Computed values

We ran rVV10 on ScPS4 (space group P-1) and found that its formation energy is -1.06 eV per atom.
We ran rVV10 on InSiS3 (space group C2/m) and found that its formation energy is -0.65 eV per atom.
We ran r²SCAN on Mg2SiS4 (space group I-42m) and found that its formation energy is -1.30 eV per atom.
We ran r²SCAN on Mo2SiP (space group P4mm) and found that its formation energy is -0.42 eV per atom.
When TaLaMg2O6 (space group P2_1/c) is calculated with r²SCAN, the formation energy is -3.14 eV per atom.
We ran HSE on NbBa2S2Se2 (space group I4/mmm) and found that its formation energy is -1.78 eV per atom.
We ran r²SCAN on Ca3SbIBr2 (space group P4/mmm) and found that its formation energy is -1.93 eV per atom.
When NbTaMg4N6 (space group C2) is calculated with DFT-LDA, the formation energy is -1.56 eV per atom.
When Hf2ZrC2 (space group Immm) is calculated with r²SCAN, the formation energy is -0.91 eV per atom.
We ran DFT-LDA on CdLiRbO2 (space group C2/m) (remark: doubtful: it includes the strain energy of another functional's geometry) and found that its formation energy is -1.58 eV per atom.
We ran MS-PBEl on Cu4TiAgPt4 (space group Pmmm) (remark: doubtful: it includes the strain energy of another functional's geometry) and found that its formation energy is -0.35 eV per atom.
When InHBrI (space group R3m) is calculated with HSE06+D3(BJ) (remark: doubtful: it relaxed to a cell whose proportions differ from the given one's by over 8%), the formation energy is -0.30 eV per atom.
We ran GGA-PBEsol on Be3Hg2S2Te3 (space group Imm2) and found that its formation energy is -0.34 eV per atom.
When SnAl2ZnN4 (space group I-4) is calculated with HSE, the formation energy is -0.73 eV per atom.
When PtSnHf2S8 (space group P3m1) is calculated with DFT-LDA (remark: doubtful: it includes the strain energy of another functional's geometry), the formation energy is -1.15 eV per atom.
We ran DFT-LDA on Al2Co (space group I4/mmm) and found that its formation energy is -0.47 eV per atom.